Simulation summary

[r²SCAN+SOC] Au3Br6CsNa2 (#12): formation energy = -1.03 eV/atom
[DFT (r2SCAN)] AlCNSi (#156): formation energy = -0.99 eV/atom
[DFT (PBEsol)] Ag2NSr4 (#139): formation energy = -0.34 eV/atom
[DFT (r2SCAN)] CuSnTe2 (#166): formation energy = -0.11 eV/atom
[hybrid DFT (HSE06)] MnSn2 (I4/mcm): formation energy = 0.03 eV/atom; vs observed: formation enthalpy -27.4 kJ/mol (tetragonal, 298 K)
[BEEF-vdW] InAl2AsSb2 (P3m1): formation energy = -0.16 eV/atom
[WC] AlCuNiZr (#164): formation energy = -0.53 eV/atom
[DFT (PBEsol)] Pb3Pt2Se2Te3 (#160): formation energy = -0.28 eV/atom
[hybrid DFT (HSE06)] Al6As4PSb (#156): formation energy = -0.56 eV/atom
[DFT (r2SCAN)] Br2Cl2Cs2F2Se (#69): formation energy = -1.63 eV/atom
[PET-OMAD-S (machine-learned potential)] GeMg2P4Sn (#82): formation energy = -0.29 eV/atom
[DFT (PBEsol)] Hf3S2Se (#63): formation energy = -1.42 eV/atom
[GAM] Ga2SiS (I-42d): formation energy = -0.23 eV/atom
[DFT (r2SCAN)] Mg3Se4Sn (#65): formation energy = -1.13 eV/atom
[DFT (PBEsol)] BiRhF6 (R-3): formation energy = -1.95 eV/atom
[TM] Si2Sn3 (#166) (remark: doubtful: it includes the strain energy of another functional's geometry): formation energy = 0.13 eV/atom